Compound & System & Method & HOMO energy relative to the vacuum level on the atom's side [eV] & E$_{LUMO}$ vs. vacuum level on the side with the atom [eV] \\
\hline
Cs single atom + V_S(top) + V_S(bottom), nearest pair, in free-standing 1T-HfS$_2$ monolayer & adsorption minimum, periodically repeated 46-atom sheet & r2SCAN+rVV10 & -3.88 & -3.77 \\
one vanadium atom on free-standing monolayer 1H-MoTe$_2$ with oxygen in place of one tellurium of the upper face & adsorbed state reached from the upper face, periodic substrate layer of 63 atoms & r2SCAN+rVV10 & -4.19 & -3.86 \\